Calculated properties

Hg3Se2Te [Cc], (010) surface, 6.7 Å film
functional: mBEEF
ionization potential: 5.50 eV

Al₃InAs₄ [I2₁2₁2₁], neutral Vac_As defect (next to 4 Al), calculated in a cell of 32 atoms
functional: r²SCAN
remark: doubtful
net spin moment of the cell: 0.333 μB
largest spin moment on one atom: 0.054 μB